DFT results

LDA predicts that Nb3In (Pm-3n) has a near-Fermi-level density of states (DOS, window half-width ≈ 0.4 eV) of 1.287 states/eV per atom.

PBEsol predicts that the (010) face of Mg2La3Pt2AuIn (Amm2) (13.2 Å film) has a near-Fermi-level density of states (DOS, window half-width ≈ 0.2 eV) of 0.848 states/eV per atom.